Computed values

At the r²SCAN+U level, Pr2CoPtO6 (P21/c) shows a largest spin moment within a sphere without 4f moments of 2.55 μB and a best other order less best altermagnet of -3.5 meV per magnetic atom.